Calculated properties

Task: estimate the r2SCAN+rVV10 result for one phosphorus atom on suspended defect-free monolayer 1H-WS<sub>2</sub> (remark: not checked against measurements).
Answer: further energy gain over its best ordinary site (at a site where it displaces an atom of the sheet, at coarser settings) 1.44 eV